Simulation summary

When a (0001)-cut slab of Ba2F6Ni (about 9 Å thick (on the ordered crystal's own axes)) is calculated with PBEsol, the largest single-site spin moment (m_max) is 1.664 μ_B.

When a (110)-oriented surface of cubic Ba2O6OsY [No. 225] (5.9 Å film) is calculated with HSE06 (remark: not the ground state), the largest single-site spin moment (m_max) is 1.447 μ_B.

When rhombohedral MgMn2O6Sn [No. 146] is calculated with PBEsol, the largest single-site spin moment (m_max) is 3.720 μ_B.

When Ga substituting for Mn in a sheet of VMn3Te8 (1 in 9) is calculated with r2SCAN+rVV10, the largest single-site spin moment (m_max) is 3.619 μ_B.